Computed values

the gas-phase dissociative electron attachment e⁻ + GaCl3(thf) → GaCl2(thf)⁻ (as loosely held pieces) + Cl, thf: tetrahydrofuran by ωB97M-V//ωB97X-D3(BJ) (remark: not checked against measurements) → thermochemical threshold at 0 K 1.86 eV
gas-phase dissociative attachment (e + RuF3(NH2) → NH2 + RuF3⁻) by B2GP-PLYP-D3(BJ)//ωB97X-D3(BJ) (remark: not checked against measurements; a ground state's spin is unsure) → thermochemical threshold at 0 K -0.62 eV
the gas-phase ion-pair formation e⁻ + BCl2I → BCl2⁺ + I⁻ + e⁻ by PBE0-D3(BJ)//ωB97X-D3(BJ) (remark: not checked against measurements) → thermochemical threshold at 0 K 7.88 eV
reaction CH2FI(g) + e⁻ → CH2F⁺(g) + I(g) + 2e⁻ by r2SCAN-D4//ωB97X-D3(BJ) → thermochemical threshold at 0 K 11.41 eV